Simulation summary

GGA-PBEsol run on half-Heusler LiInGe (space group F-43m) finished: electronic density of states near the Fermi level (within about 0.2 eV) = 0.040 states/eV per atom, Hill shear modulus = 36.73 GPa, isotropic Young's modulus in the Voigt–Reuss–Hill (VRH) scheme = 87.97 GPa, single-crystal elastic constant C11 = 90.69 GPa, single-crystal elastic constant C12 = 27.37 GPa, single-crystal elastic constant C44 = 40.56 GPa
DFT-LDA run on tantalum carbide (space group P-6m2), using the TaN cell parameters finished: electronic density of states near the Fermi level (within about 0.2 eV) = 0.685 states/eV per atom, mean magnitude of the group velocity on the Fermi surface = 4.311 10⁵ m/s
GGA-PBEsol run on hexagonal close-packed rhenium, +3% biaxial strain parallel to (10-10), zero out-of-plane strain finished: electronic density of states near the Fermi level (within about 0.2 eV) = 0.837 states/eV per atom, free-carrier plasma energy averaged over all directions = 7.295 eV, orientationally averaged ρλ figure of merit = 6.206 10⁻¹⁶ Ω m², elastic strain energy = 68.44 meV per atom, average in-plane stress (σ_xx + σ_yy)/2 (tensile > 0) = 23.43 GPa
PBE+SOC run on fluorite-type lanthanum dihydride, +1% (001) biaxial strain finished: electronic density of states near the Fermi level (within about 0.2 eV) = 0.322 states/eV per atom, mean magnitude of the group velocity on the Fermi surface = 5.024 10⁵ m/s